Simulation summary

[GFN1-xTB (tight binding)] PtS2 in No. 164, +1.6% [1-100] uniaxial strain (remark: doubtful: so small a gap may close between the k-points): calculated E_gap = 0.1 eV; vs observed: unstrained PtS2 (P-3m1): band gap = 0.95 eV
[PBE+D3(BJ)] LaI3 in No. 176: cell volume per atom = 38 A^3/atom